Computed values

Task: estimate the one-shot HSE06 on r2SCAN+rVV10 orbitals and geometries result for a free-standing (001) slab of tetragonal (P42/nmc) HfO2 with 8 cation layers (indexed to lattice parameters 3.6, 3.6 and 5.2 Å, clean slab with relaxed in-plane lattice vectors, areas of the bulk-truncated slab) (remark: not checked against measurements; the film left that phase as it relaxed, and what it became depends on the search; the k-mesh can miss a band edge).
Answer: average ionization potential of the two surfaces 9.23 eV, electron affinity E_vac − EC (avg. of both sides) 3.29 eV and calculated energy band gap (counting any surface states) 5.9 eV

Q: What does one-shot HSE06 on r2SCAN+rVV10 orbitals and geometries give for a substrate-free ZrO2 film 8 cation layers thick, cut parallel to the (011) plane of the monoclinic P21/c crystal (biaxially strained by -1.5%, no adsorbates) (remark: this method missed its lab check; the k-mesh can miss a band edge)?
A: The average bulk-referenced IP of the two surfaces is 8.01 eV.